Calculated properties

Crystal & Symmetry & System & Functional & Remark & Result \\
\hline
amorphous ternary oxide containing indium and zinc in a mole ratio of 2 to 1 & - & In atom (bonded to 6 O; 3.84 Å from the defect) at interstitial H (charge +1; as a hydroxyl; nearest metals Zn at 2.3 Å, In at 2.6 Å, In at 2.6 Å, Zn at 2.6 Å and In at 2.9 Å) & r2SCAN & not checked against measurements; a learned potential made the glass; without the cell's charged background, about 0.2 eV higher per unit of positive charge; with the core hole its sign may differ & initial-state contribution to the In 1s binding energy shift from the average over In atoms in the defect-free film 0.16 eV; ΔE$_B$(In 1s, initial state) with respect to the same site in the defect-free cell 0.15 eV \\
gas-phase reaction AlMe2Cl + NH3 → AlMeCl(NH2) + CH4 & - & - & ωB97M-V//PBE0-D3(BJ) & not checked against measurements; the barrier from the reactants' complex may be much higher & ΔH‡ (298 K), one step, relative to separated reactants 18.5 kJ mol⁻¹; G$_{TS}$ − ΣG(separated reactants) at 298 K and 1 bar, one step 64 kJ mol⁻¹; G$_{TS}$ − ΣG(separated reactants) at 500 K and 1 bar, one step 95 kJ mol⁻¹; G$_{TS}$ − ΣG(separated reactants) at 700 K and 1 bar, one step 124 kJ mol⁻¹ \\
melt-quenched amorphous InGaZnO$_4$ (quench rate 3 K/ps) & - & O atom (neighbours Ga at 1.87 Å (which has 4 O), Zn at 2.12 Å (5 O), In at 2.19 Å (5 O), In at 2.33 Å (5 O); 2.49 Å from the defect) at interstitial H (charge -1; as H on metal; nearest metals In at 1.9 Å, In at 2.0 Å, Ga at 2.7 Å, Ga at 2.8 Å and Zn at 3.0 Å) & r2SCAN ΔSCF & not checked against measurements; a learned potential made the glass; usually not the lowest form at this charge; without the cell's charged background, about 0.2 eV higher per unit of positive charge & oxygen 1s core-level binding energy minus its mean value in the film without defects -0.17 eV \\
disilicon dinitride oxide (Si$_2$N$_2$O) & Cmc2$_1$ & N–O defect pair (NO–ON), charge -2, atom: O with 3 Si at 1.76 to 2.27 Å, part of the defect & PBEsol ΔSCF on r2SCAN geometries & such values missed their lab check & O 1s binding energy shift with respect to the pristine bulk -3.72 eV \\